Simulation summary

[GGA-PBEsol] Pd₂AuIn₄ (No. 12): min. optical phonon freq. at Γ (imag. as negative) = 65.45 cm⁻¹
[PET-OMat-S (machine-learned potential)] Ca₃Fe₂O₄Cl₂ (No. 139): min. optical phonon freq. at Γ (imag. as negative) = 64.57 cm⁻¹